First-principles data

interstitial H in a-InGaZnO4 cooled at a rate of 3 K ps⁻¹, 168-atom supercell, sample 1, EF at the CBM, referenced to ½H2 by DD-PBE0 (remark: a learned potential made the glass; not checked against measurements) → formation energy of the energetically most favourable site, charge +1 -0.69 eV, minimum E_form over sites (q = -1, non-hydride structures omitted at q = -1) 0.51 eV